Calculated properties

PBEsol gives cubic ordered Si<sub>0.5</sub>Ge<sub>0.5</sub>O<sub>2</sub> (space group F-43m) an energy of mixing from SiO2 and GeO2 in the Fd-3m structure of 3.781 meV/atom.
HSE06@PBE gives the (110) face of zinc-blende SnC (7.2 Å slab, dangling bonds saturated with H) a calculated band gap of 2.9 eV.
PBEsol gives the (010) surface of In3Al2GaP3As3 (space group Cm) (18.4 Å film) a mean distance to the nearest neighbour of 2.421 Å, a distance between the film's outermost nuclei of 16.96 Å and a shortest distance between two atoms of 2.324 Å.
PBEsol predicts that the (11-20) surface of ZnSnBi2 (space group R3m) (4.6 Å film) has a mean distance to the nearest neighbour of 2.746 Å, a distance between the film's outermost nuclei of 3.210 Å and a shortest distance between two atoms of 2.679 Å.
PBEsol gives the (10-10) face of rhombohedral Li<sub>5</sub>Bi (space group R32) (7.6 Å thin film) (remark: doubtful: it includes the strain energy of another functional's geometry) a surface energy of 0.5 J/m2.
revPBE+D3(BJ) gives monoclinic Cd<sub>5</sub>HgS<sub>3</sub>TeSe<sub>2</sub> (space group Pm) an electron effective mass of 0.07 m_e.
PBE predicts that an ultrathin sheet of Sn<sub>3</sub>S<sub>5</sub>Se has a lattice constant a of 6.454 Å, a mean distance to the nearest neighbour of 2.610 Å, a height between the outermost atoms of 3.108 Å and a mean distance from Sn to its 6 nearest neighbours of 2.622 Å.
LDA predicts that a (11-20) film of InGaAlAs3 (about 8 Å thick (on the ordered crystal's own axes), with N for the outermost As) has an ionization potential of 5.3 eV.
PBEsol predicts that monoclinic InGaO<sub>3</sub> (space group Cm) has a hole mass (harmonic mean over directions) of 1.894 m_e.
HSE06 predicts that a N<sub>C</sub> center (site 3 of 6) in trigonal TiSiC<sub>2</sub> (space group P3m1) (16.7% N substitution) (remark: doubtful: the moment doesn't fit the electron count, so bands are partly filled on this k-mesh) has a calculated widest gap near the Fermi level of 1.210 eV, a calculated gap between filled and empty levels of 0.000 eV, a net spin moment of the cell of 0.520 μB and a largest spin moment on one atom of 0.107 μB.
PBEsol gives rhombohedral ordered Si<sub>0.5</sub>Ge<sub>0.125</sub>Sn<sub>0.375</sub> (space group R3m) a density of states within about 0.4 eV of the Fermi level of 0.056 states/eV per atom.
PBE gives the (110) surface of SnSiO4 (space group C2221) (5.3 Å film) an ionization potential of 8.2 eV.